With DD-PBE0 on HSE06 geometries, we obtain for Ni(Al) in α-Al2O3 (charge -2, spin 1/2, about C1 symmetry, nucleus: Al with 6 O at 1.81 to 2.07 Å, 2.76 Å from the atom with the most spin) (remark: the isotropic part lacks core polarization) a ²⁷Al Fermi contact coupling A_iso of -1.69 MHz and a b(²⁷Al) = (A∥ − A_iso)/2 of 0.94 MHz.

Calculations on Li on Al's site next to Zn on Al's site in wurtzite AlN in P63mc (charge 0, spin 3/2, about Cs symmetry, nucleus: Al with 4 N at 1.87 to 1.89 Å, 1.89 Å from the atom with the most spin, mean of 2 alike, the lower in isotropic coupling's size of 2 such) with DD-PBE0 on HSE06 geometries (remark: the isotropic part lacks core polarization) yield a ²⁷Al Fermi contact coupling A_iso of -8.79 MHz and a b(²⁷Al) = (A∥ − A_iso)/2 of 0.36 MHz.